Calculated properties

tetragonal HfSnO4 (P-4m2) by GW (G0W0 from PBEsol) => calculated band gap Eg 3.1 eV
NbWS2Se2 (P-6m2), +3% uniaxial strain along [0001] by PBE+D3(BJ) => calculated band gap Eg 0.0 eV
monoclinic Ti2Nb3CrN6 (Cm) by PBEsol => calculated band gap Eg 0.0 eV
trigonal MnZn4S5 (P3m1) by PBE0 => calculated band gap Eg 3.0 eV
trigonal Se (P3_121), (0001) in-plane biaxial strain of -2.25% by PBE+D3(BJ) => calculated band gap Eg 0.2 eV; vs experiment: unstrained Se (hexagonal (grey, metallic), P3121): band gap 1.79 eV (300 K)
Al4PAs2Sb (Cm) by PBE => calculated band gap Eg 0.9 eV
ZnNi2O4 (Fd-3m) by LDA+U => calculated band gap Eg 0.0 eV
hexagonal ZnS (P6_3mc), (11-20) in-plane biaxial strain of +1.6% by GLLB-SC => calculated band gap Eg 3.5 eV; vs experiment: unstrained ZnS (sphalerite, F-43m): band gap 3.6 eV
rhombohedral TiNbCN (R3m), [1-100], [0001] shear strain component = +1.12% by PBE => calculated band gap Eg 0.0 eV
Li4AsCl (R-3m) by PBE => calculated band gap Eg 0.5 eV
monoclinic ordered Hf0.5Ti0.5O2 (Cm), +2% axial strain in the [010] direction by HSE06 => calculated band gap Eg 4.6 eV; vs experiment: Hf0.5Ti0.5O2 (orthorhombic, Pbcn): optical gap 3.42 eV (film, as deposited, indirect allowed transition, XPS Hf:Ti 0.48:0.52, optical absorption)
trigonal ordered Sn0.125Ge0.75Si0.125 (P3m1) by HSE06 => calculated band gap Eg 0.0 eV